With r2SCAN+rVV10, we obtain for NbCuSiSb [P4/nmm] a formation energy of -0.21 eV/atom.

Calculations on BiTaCl8 [C2/c] with HSE06 yield a calculated least direct gap of 3.41 eV.

Calculations on RaRhCuH6 [R3m] with r²SCAN yield a density of 6.26 g/cm³, an energy above competing phases of 55 meV/atom and a cohesive energy of 3.06 eV/atom.

With r2SCAN+rVV10, we obtain for TiMnFeGa [F-43m] a calculated band gap of 0.00 eV.

With r²SCAN, we obtain for In2TaO5 [P2/c] a density of 7.58 g/cm³, an energy above competing phases of 76 meV/atom and a cohesive energy of 5.65 eV/atom.

Calculations on a (001) slab of FePdSi [Pnma] with r²SCAN yield a surface energy of 1.66 J/m2.

Calculations on CuInAlTe4 [P-3m1] with r2SCAN+rVV10 yield a calculated band gap of 0.00 eV.

Calculations on LiAl(SeO4)2 [P-4] with HSE06 yield a calculated least direct gap of 6.13 eV.

With r²SCAN, we obtain for Fe2Se3 [Imm2] a density of 4.73 g/cm³ and a cohesive energy of 3.70 eV/atom.

Calculations on GeMoO4 [Pc] with r²SCAN yield a formation energy of -1.95 eV/atom.

With HSE06, we obtain for SrSnTc2O6 [R3] a calculated band gap of 2.30 eV.

Calculations on InGaO [P3m1] with r²SCAN yield a formation energy of -0.86 eV/atom.